r2SCAN ΔSCF on r2SCAN+rVV10 geometries gives a C atom (bonded to 3 H and N; one of 4 alike) of intact adsorbed W(NtBu)2(NMe2)2 on bare Ru(0001) (coverage 0.63 per nm²) (remark: not checked against measurements; partly dissociated, with a bond stretched by over 18%; at best metastable, as a reacted form is lower) a core-level C 1s binding-energy shift (relative to C bonded to 3 H and N in gaseous W(NtBu)2(NMe2)2, after adding the adsorbate-free surface's work function) of -0.54 eV, an initial-state part of the C 1s shift (relative to C bonded to 3 H and N in gaseous W(NtBu)2(NMe2)2, after adding the adsorbate-free surface's work function) of 1.58 eV and a final-state (screening) part of the C 1s shift (relative to C bonded to 3 H and N in gaseous W(NtBu)2(NMe2)2, after adding the adsorbate-free surface's work function) of -2.12 eV. HSE06 ΔSCF on r2SCAN+rVV10 geometries gives a C atom (bonded to 3 H and C; one of 3 alike) of intact adsorbed (2,4-dimethylpentadienyl)(ethylcyclopentadienyl)ruthenium on dried amorphous SiO$_{2}$ surface with strained, exposed Si and a free OH density of 1.4 nm⁻² (adsorbed at a surface density of 0.69 × 10¹⁴ per cm²) (remark: not checked against measurements; one small patch, and a learned potential made the glass; the surface is metastable, as it has a lower form) a core-level C 1s binding-energy shift (relative to C bonded to 3 H and C in gaseous Ru(EtCp)(dmpd), C-C 1.50 Å) of 1.10 eV. r2SCAN ΔSCF on r2SCAN+rVV10 geometries predicts that a C atom (bonded to 3 F and C; one of 2 alike) of intact adsorbed hexafluoroacetylacetone (enol) on amorphous Al$_{2}$O$_{3}$ with a surface OH density of 7.2 nm⁻² (adsorbed at a surface density of 0.90 × 10¹⁴ per cm²) (remark: not checked against measurements; one small patch, and a learned potential made the glass; the surface is metastable, as it has a lower form; less sure, as electrons probably drifted into a level that the hole pulls down) has a ΔBE(C 1s) relative to the C bonded to 3 F and C in gaseous hfacH, average of 2 such atoms of -0.98 eV and a final-state (screening) part of the C 1s shift (relative to C bonded to 3 F and C in gaseous Hhfac, a mean over 2 such atoms) of -0.78 eV. r2SCAN ΔSCF on r2SCAN+rVV10 geometries gives a C atom (bonded to N and 3 C; C-N 1.51 Å, C-C 1.52 to 1.53 Å) of intact adsorbed SiH2(NHtBu)2 on bare β-Si3N4(0001) (coverage 0.67 per nm²) (remark: not checked against measurements; the surface is metastable, as it has a lower form; partly dissociated, with a bond stretched by over 18%; at best metastable, as a reacted form is lower) a core-level C 1s binding-energy shift (relative to C bonded to N and 3 C in gaseous SiH2(NHtBu)2) of 0.20 eV, an initial-state part of the C 1s shift (relative to C bonded to N and 3 C in gaseous SiH2(NHtBu)2) of 1.24 eV and a final-state (screening) part of the C 1s shift (relative to C bonded to N and 3 C in gaseous SiH2(NHtBu)2) of -1.04 eV. r2SCAN ΔSCF on r2SCAN+rVV10 geometries gives a C atom (in C8H8O2Ru; bonded to H, 2 C and Ru; one of 4 alike) of the adsorbed product of the step Ru(chd)(CO)3 → Ru(chd)(CO)2* + CO (chd = 1,3-cyclohexadiene) on hydroxylated monoclinic HfO2(-111), with 2.3 terminal OH and 2.3 bridging OH per nm² (coverage 0.76 per nm²) (remark: not checked against measurements; the product may have lower forms) a core-level C 1s binding-energy shift (relative to C bonded to H, 2 C and Ru in gaseous Ru(chd)(CO)3, C-C 1.43 to 1.51 Å, C-Ru 2.22 Å) of -0.82 eV, an initial-state part of the C 1s shift (relative to C bonded to H, 2 C and Ru in gaseous Ru(chd)(CO)3, C-C 1.43 to 1.51 Å, C-Ru 2.22 Å) of -0.01 eV and a final-state (screening) part of the C 1s shift (relative to C bonded to H, 2 C and Ru in gaseous Ru(chd)(CO)3, C-C 1.43 to 1.51 Å, C-Ru 2.22 Å) of -0.81 eV. HSE06 ΔSCF on r2SCAN+rVV10 geometries gives a C atom (bonded to 2 H, N and C; one of 3 alike) of intact adsorbed Zr(NEtMe)4 on clean ($\bar{1}$11) face of ZrO$_{2}$ in the monoclinic phase (adsorbed at a surface density of 0.75 × 10¹⁴ per cm²) (remark: not checked against measurements) a C 1s core-level shift (CLS) vs. gas-phase TEMAZ C bonded to 2 H, N and C of -0.47 eV.